With SevenNet-l3i5 (machine-learned potential), we obtain for N2 Nb1 Ta1 [P-3m1] a shear modulus (Hill average) of 172.2 GPa, a Young's modulus (Hill average) of 438.4 GPa, an elastic constant C11 of 525.8 GPa, an elastic constant C12 of 247.6 GPa, an elastic constant C13 of 143.7 GPa and an elastic constant C33 of 787.3 GPa.